Computed values

- O vacancy near the interface of SiO₂-on-Si(001) (structure model 3), at a depth of 4.2 Å in amorphous SiO₂ from interface 1, 2-fold coordinated by Si: HSE06 (remark: one site in one model; one charge is only metastable; this method missed its lab check) vertical transition level relative to the Si valence band maximum, q = +2 → +1 0.97 eV, reorganization energy in the final charge state, q = +2 → +1 1.60 eV, configuration-coordinate difference ΔQ between the +2 and +1 charge states 2.9 amu^½ Å
- Si vacancy near the interface in a HfO₂/SiO₂/Si(110) stack, 6.5 Å into the Si from interface 4, the lower (110) face of Si against SiO2, at a site bonded to 4 Si: HSE06 (remark: one site in one model; a nearby site is lower; a lower state of another sort isn't counted; this method missed its lab check) vertical transition level relative to the Si valence band maximum, q = +1 → 0 0.28 eV, reorganization energy in the final charge state, q = +1 → 0 0.23 eV, configuration-coordinate difference ΔQ between the +1 and 0 charge states 7.1 amu^½ Å
- interstitial Si near the interface of Si4O5N2 on Si(001), 1.2 Å into the Si from interface 1, bonded to 1 N + 1 O + 1 Si at charge +2, bonded to 1 N + 3 Si at charge 0: HSE06 (remark: one site in one model; a metastable level; this method missed its lab check) vertical transition level relative to the Si valence band maximum, q = +1 → 0 0.40 eV, reorganization energy in the final charge state, q = +1 → 0 0.09 eV, vertical transition level relative to the Si valence band maximum, q = 0 → +1 0.21 eV, reorganization energy in the final charge state, q = 0 → +1 0.09 eV, configuration-coordinate difference ΔQ between the +1 and 0 charge states 1.1 amu^½ Å